U2PuO6 (Immm)
functional: r2SCAN+U
magnetic moment: 0.00 μB/atom

Fr2MnFe(CN)6 (Fm-3m, No. 225)
functional: r2SCAN
magnetic moment: 0.31 μB/atom

Ba2MnPtO6 (P-3m1)
functional: r2SCAN+U
magnetic moment: 0.00 μB/atom

Mn3O5F (P2/m, No. 10)
functional: r2SCAN+U
magnetic moment: 1.11 μB/atom

Li2TcBr6 (R-3, No. 148)
functional: r2SCAN+rVV10
magnetic moment: 0.00 μB/atom

BaMnP2O7 (P-1, No. 2)
functional: r2SCAN+U
magnetic moment: 0.00 μB/atom

NiFe2I6Br2 (P-3, No. 147)
functional: r2SCAN+U+rVV10
magnetic moment: 0.73 μB/atom

CaV5O7 (P2_1/m, No. 11)
functional: r2SCAN+U
magnetic moment: 0.00 μB/atom

LiMn3F7 (Cmcm, No. 63)
functional: r2SCAN+U
magnetic moment: 0.00 μB/atom

Co2RhSe4 (P-1, No. 2)
functional: r2SCAN
magnetic moment: 0.00 μB/atom

CuSc2(P2O7)2 (P2_1/c, No. 14)
functional: r2SCAN+U
magnetic moment: 0.05 μB/atom

TiNi4Ir (C2/m, No. 12)
functional: r2SCAN
magnetic moment: 0.10 μB/atom

TiFeC (P-62m, No. 189)
functional: r2SCAN
magnetic moment: 0.00 μB/atom

Zn2MnNpO6 (R-3, No. 148)
functional: r2SCAN+U
magnetic moment: 0.60 μB/atom

NaCrPuO6 (C2/c, No. 15)
functional: r2SCAN+U
magnetic moment: 0.33 μB/atom

Rb3Ag2CeCl9 (P-3m1, No. 164)
functional: r2SCAN+rVV10
magnetic moment: 0.00 μB/atom

V2NiPt5 (Pbam, No. 55)
functional: r2SCAN
magnetic moment: 0.29 μB/atom

Ce2MnN3 (Immm, No. 71)
functional: r2SCAN
magnetic moment: 0.00 μB/atom

LuCu3Fe4O12 (Im-3, No. 204)
functional: r2SCAN+U
magnetic moment: 0.00 μB/atom

ScTiNb (P4/nmm)
functional: r2SCAN
magnetic moment: 0.00 μB/atom

TlCuMnTe2 (I-4m2, No. 119)
functional: r2SCAN+rVV10
magnetic moment: 0.00 μB/atom

Ni2VSn (C2/m, No. 12)
functional: r2SCAN
magnetic moment: 0.00 μB/atom

Rb3Sc2TiSe6 (C2/m, No. 12)
functional: r2SCAN+rVV10
magnetic moment: 0.08 μB/atom

Ni3Sn-type CeAl3
functional: r2SCAN
magnetic moment: 0.00 μB/atom

Ba2Mn3As2O2 (I4/mmm)
functional: r2SCAN
magnetic moment: 0.00 μB/atom

Ba4As3 (I-43d, No. 220)
functional: r2SCAN+rVV10
magnetic moment: 0.05 μB/atom

Cr4AlGeC2 (P-6m2)
functional: r2SCAN
magnetic moment: 0.00 μB/atom

La4MgIn2 (R-3m)
functional: r2SCAN
magnetic moment: 0.00 μB/atom

SrHgNiF6 (P-31c)
functional: r2SCAN+U
magnetic moment: 0.22 μB/atom

NiIr5 (Amm2)
functional: r2SCAN
magnetic moment: 0.00 μB/atom

ZrNb3(PO4)6 (R3, No. 146)
functional: r2SCAN
magnetic moment: 0.03 μB/atom

CaCr2(P2O7)2 (P1, No. 1)
functional: r2SCAN+U
magnetic moment: 0.00 μB/atom